Calculated properties

| compound | case | functional | remark | isotropic ¹³C hyperfine coupling constant [MHz] | dipolar part of the ¹³C hyperfine interaction, (A∥ − A$_{iso}$)/2 [MHz] |
|---|---|---|---|---|---|
| diamond (C) | Mg$_{C}$–V$_{C}$ pair, charge -1, spin 3/2, about C2h symmetry, nucleus: C with 3 C at 1.49 to 1.51 Å and 1 Mg at 2.09 Å, with the most spin, mean of 4 alike | r2SCAN on HSE06 geometries | the ground state is unsure; in a test radical the isotropic part was over 25% off the all-electron value | 51.2 | 16.0 |